Computed values

We ran DFT-PBEsol on a free-standing 2D crystal of Ga2In2Se3S and found that its enthalpy of mixing from the two-dimensional end members InGaS2 and InGaSe2 of the same structure type is 9.825 meV per atom. We ran DFT-PBEsol on a (10-10)-oriented film of GaP (≈10-Å-thick layer) and found that its lattice parameter a is 3.831 angstrom, its b is 6.314 angstrom, its mean nearest-neighbor separation is 2.311 angstrom and its distance between the outermost atomic planes is 8.185 angstrom.